DFT results

formula	case	theory	remark	initial-state O 1s core-level shift (CLS) from the mean O binding energy in the defect-free film [eV]	initial-state O 1s core-level binding energy shift relative to the same atom in the defect-free structure [eV]
InGaZnO₄ quenched into the amorphous state at 3 K ps⁻¹	O atom (bonded to 1 In, 1 Ga and 1 Zn; 3.71 Å from the defect) at an O vacancy (charge 0; the missing O was bonded to 3 In; nearest metals In at 1.7 Å, In at 2.1 Å, In at 2.4 Å, Ga at 2.9 Å and Ga at 3.5 Å)	r²SCAN	not checked against measurements; a learned potential made the glass; with the core hole its sign may differ	-0.44	0.12